Simulation summary

[DFT (PBEsol)] GeSi2N4 (space group Imma), +1.6% biaxial strain in the (001) plane, other dimensions held: me* = 0.32 m₀
[PW91] Ga2AlNP2 (space group Imm2): me* = 0.11 m₀
[DFT (r2SCAN)] C40 CrSi₂, +2.4% uniaxial strain along [0001]: me* = 0.89 m₀; vs expt.: unstrained CrSi2 (C40, P6222): electron mass 12 m_e (density-of-states)
[DFT (r2SCAN)] rhombohedral ordered YSc₀.₅In₀.₅N₂ (space group R3m): me* = 0.40 m₀
[PW91] MgSc6HfO12 (space group C2), -0.5% biaxial strain in the (001) plane: me* = 0.80 m₀
[RPBE] trigonal ordered Na₁.₅Li₁.₅P (space group P3m1): me* = 0.16 m₀
[DFT (PBE)] InAlSb2 (space group P-4m2), +0.5% uniaxial strain along [100]: me* = 0.03 m₀
[DFT (PBE)] c-HfO₂: me* = 0.85 m₀